Calculated properties

Co2IrW [#63], +1.6% (010) biaxial strain, out-of-plane dimension fixed; PET-OMat-S (machine-learned potential); E(ε) − E(0) 12.72 meV per atom; average in-plane stress (σ_xx + σ_yy)/2 (tensile > 0) 9.646 GPa
Co3Ni2PdPt2 [#47], -1.2% uniaxial strain parallel to [001]; EAM (force field); E(ε) − E(0) 0.503 meV per atom; σ_uniaxial (tensile > 0) -1.062 GPa
fcc iridium, +3% (110) biaxial strain, out-of-plane dimension fixed; GFN1-xTB (tight binding); E(ε) − E(0) 40.63 meV per atom; average in-plane stress (σ_xx + σ_yy)/2 (tensile > 0) 12.59 GPa
ordered Y3Sc0.5In0.5N4 [#10], -1.5% (100) biaxial strain, out-of-plane dimension fixed; GGA-PBEsol; E(ε) − E(0) 8.859 meV per atom; average in-plane stress (σ_xx + σ_yy)/2 (tensile > 0) -6.971 GPa